{"compound": "monoclinic TaWB₂(211̄) surface", "space_group": "P2₁/m, No. 11", "method": "r²SCAN", "remark": "on (21−1), next to B, Ta and W", "energy of N2's fragments side by side in r2SCAN [eV]": -1.71}
{"compound": "orthorhombic Dy₂Ni₂Sn(112) surface", "space_group": "Immm, No. 71", "method": "r²SCAN", "remark": "on (112), next to Dy and Ni", "energy of N2's fragments side by side in r2SCAN [eV]": -1.66}
{"compound": "ScTiCo2Si2", "space_group": "P21/m", "system": "(001) surface", "method": "r²SCAN", "remark": "on (001), next to Co, Sc and Si", "energy of N2's fragments side by side in r2SCAN [eV]": -1.06}
{"compound": "cubic FeBe₂(111) surface", "space_group": "Fd3̄m, No. 227", "method": "r²SCAN", "remark": "on the Fe side of (111), next to Be and Fe", "energy of N2's fragments side by side in r2SCAN [eV]": -1.14}
{"compound": "orthorhombic LaMn₂Ni₃(010) surface", "space_group": "Cmmm, No. 65", "method": "r²SCAN", "remark": "on the Ni side of (010), next to La, Mn and Ni", "energy of N2's fragments side by side in r2SCAN [eV]": -1.83}